{"compound": "BaRuInGa2", "space_group": "No. 123", "method": "r2SCAN meta-GGA", "Drude plasma frequency [eV]": 2.91, "r.m.s. Fermi speed [×10⁵ m/s]": 3.82, "ρ·λ [×10⁻¹⁶ Ω m²]": 23.7, "minimum plasma energy ħω_p [eV]": 2.40, "maximum plasma frequency [eV]": 3.14, "figure of merit ρλ along the optimal transport axis [×10⁻¹⁶ Ω m²]": 19.7}
{"compound": "NiPdSi2", "space_group": "No. 11", "method": "r2SCAN meta-GGA", "Drude plasma frequency [eV]": 5.18, "r.m.s. Fermi speed [×10⁵ m/s]": 6.72, "ρ·λ [×10⁻¹⁶ Ω m²]": 13.2, "minimum plasma energy ħω_p [eV]": 4.87, "maximum plasma frequency [eV]": 5.35, "figure of merit ρλ along the optimal transport axis [×10⁻¹⁶ Ω m²]": 11.7}
{"compound": "CaZnSn", "space_group": "No. 186", "method": "r2SCAN meta-GGA", "Drude plasma frequency [eV]": 1.65, "r.m.s. Fermi speed [×10⁵ m/s]": 5.38, "ρ·λ [×10⁻¹⁶ Ω m²]": 103, "minimum plasma energy ħω_p [eV]": 1.29, "maximum plasma frequency [eV]": 1.80, "figure of merit ρλ along the optimal transport axis [×10⁻¹⁶ Ω m²]": 87.4}
{"compound": "BaNi6Al12", "space_group": "No. 166", "method": "r2SCAN meta-GGA", "Drude plasma frequency [eV]": 3.38, "r.m.s. Fermi speed [×10⁵ m/s]": 5.60, "ρ·λ [×10⁻¹⁶ Ω m²]": 25.6, "minimum plasma energy ħω_p [eV]": 3.18, "maximum plasma frequency [eV]": 3.75, "figure of merit ρλ along the optimal transport axis [×10⁻¹⁶ Ω m²]": 22.5}
{"compound": "FeB-type NdPt", "method": "r2SCAN meta-GGA", "Drude plasma frequency [eV]": 3.73, "r.m.s. Fermi speed [×10⁵ m/s]": 4.87, "ρ·λ [×10⁻¹⁶ Ω m²]": 18.0, "minimum plasma energy ħω_p [eV]": 3.00, "maximum plasma frequency [eV]": 4.13, "figure of merit ρλ along the optimal transport axis [×10⁻¹⁶ Ω m²]": 14.2}
{"compound": "LaIn3", "space_group": "No. 194", "method": "r2SCAN meta-GGA", "Drude plasma frequency [eV]": 3.96, "r.m.s. Fermi speed [×10⁵ m/s]": 6.90, "ρ·λ [×10⁻¹⁶ Ω m²]": 23.0, "minimum plasma energy ħω_p [eV]": 3.71, "maximum plasma frequency [eV]": 4.42, "figure of merit ρλ along the optimal transport axis [×10⁻¹⁶ Ω m²]": 18.7}
{"compound": "V2Co3B2", "space_group": "No. 65", "method": "r2SCAN meta-GGA", "Drude plasma frequency [eV]": 3.44, "r.m.s. Fermi speed [×10⁵ m/s]": 2.80, "ρ·λ [×10⁻¹⁶ Ω m²]": 13.5, "minimum plasma energy ħω_p [eV]": 2.83, "maximum plasma frequency [eV]": 3.81, "figure of merit ρλ along the optimal transport axis [×10⁻¹⁶ Ω m²]": 11.3}
{"compound": "Sc2Pd5Zn", "space_group": "No. 55", "method": "r2SCAN meta-GGA", "Drude plasma frequency [eV]": 2.00, "r.m.s. Fermi speed [×10⁵ m/s]": 3.86, "ρ·λ [×10⁻¹⁶ Ω m²]": 53.5, "minimum plasma energy ħω_p [eV]": 1.78, "maximum plasma frequency [eV]": 2.11, "figure of merit ρλ along the optimal transport axis [×10⁻¹⁶ Ω m²]": 46.8}
{"compound": "Zr12AuAl3", "space_group": "P4/mmm", "method": "r2SCAN meta-GGA", "Drude plasma frequency [eV]": 3.10, "r.m.s. Fermi speed [×10⁵ m/s]": 3.04, "ρ·λ [×10⁻¹⁶ Ω m²]": 16.5, "minimum plasma energy ħω_p [eV]": 2.89, "maximum plasma frequency [eV]": 3.20, "figure of merit ρλ along the optimal transport axis [×10⁻¹⁶ Ω m²]": 15.4}
{"compound": "CrPt3Cu2", "space_group": "No. 65", "method": "r2SCAN meta-GGA", "Drude plasma frequency [eV]": 2.92, "r.m.s. Fermi speed [×10⁵ m/s]": 2.62, "ρ·λ [×10⁻¹⁶ Ω m²]": 18.7, "minimum plasma energy ħω_p [eV]": 2.11, "maximum plasma frequency [eV]": 3.28, "figure of merit ρλ along the optimal transport axis [×10⁻¹⁶ Ω m²]": 15.0}
{"compound": "Hf3NiAl3Si2", "space_group": "No. 189", "method": "r2SCAN meta-GGA", "Drude plasma frequency [eV]": 2.95, "r.m.s. Fermi speed [×10⁵ m/s]": 3.32, "ρ·λ [×10⁻¹⁶ Ω m²]": 21.5, "minimum plasma energy ħω_p [eV]": 2.15, "maximum plasma frequency [eV]": 3.28, "figure of merit ρλ along the optimal transport axis [×10⁻¹⁶ Ω m²]": 17.9}
{"compound": "LaTc2Si2B", "space_group": "P4/mmm", "method": "r2SCAN meta-GGA", "Drude plasma frequency [eV]": 2.14, "r.m.s. Fermi speed [×10⁵ m/s]": 3.21, "ρ·λ [×10⁻¹⁶ Ω m²]": 37.1, "minimum plasma energy ħω_p [eV]": 1.91, "maximum plasma frequency [eV]": 2.24, "figure of merit ρλ along the optimal transport axis [×10⁻¹⁶ Ω m²]": 31.8}
{"compound": "Y2Cu5Ga5", "space_group": "No. 47", "method": "r2SCAN meta-GGA", "Drude plasma frequency [eV]": 4.69, "r.m.s. Fermi speed [×10⁵ m/s]": 5.90, "ρ·λ [×10⁻¹⁶ Ω m²]": 14.0, "minimum plasma energy ħω_p [eV]": 4.46, "maximum plasma frequency [eV]": 5.06, "figure of merit ρλ along the optimal transport axis [×10⁻¹⁶ Ω m²]": 12.8}
{"compound": "Ba3Ga2Si3", "space_group": "No. 63", "method": "r2SCAN meta-GGA", "Drude plasma frequency [eV]": 1.93, "r.m.s. Fermi speed [×10⁵ m/s]": 3.79, "ρ·λ [×10⁻¹⁶ Ω m²]": 54.4, "minimum plasma energy ħω_p [eV]": 1.08, "maximum plasma frequency [eV]": 2.82, "figure of merit ρλ along the optimal transport axis [×10⁻¹⁶ Ω m²]": 27.4}
{"compound": "Sc3Zn7Ga4", "space_group": "C2/m", "method": "r2SCAN meta-GGA", "Drude plasma frequency [eV]": 3.42, "r.m.s. Fermi speed [×10⁵ m/s]": 4.91, "ρ·λ [×10⁻¹⁶ Ω m²]": 22.3, "minimum plasma energy ħω_p [eV]": 2.87, "maximum plasma frequency [eV]": 4.00, "figure of merit ρλ along the optimal transport axis [×10⁻¹⁶ Ω m²]": 16.7}
{"compound": "RhSe2", "space_group": "Pnma", "method": "r2SCAN meta-GGA", "Drude plasma frequency [eV]": 0.72, "r.m.s. Fermi speed [×10⁵ m/s]": 1.57, "ρ·λ [×10⁻¹⁶ Ω m²]": 163, "minimum plasma energy ħω_p [eV]": 0.64, "maximum plasma frequency [eV]": 0.77, "figure of merit ρλ along the optimal transport axis [×10⁻¹⁶ Ω m²]": 143}